DFT results

- CH3CC adsorbed on Ni/Si-terminated NiSi(111): rev-vdW-DF2 shortest C–Si bond length between adsorbate and surface 1.87 angstrom, shortest C–Ni bond length between adsorbate and surface 2.08 angstrom, d_max(C-C) within the adsorbate 1.50 angstrom, C–H bond length in the adsorbate 1.10 angstrom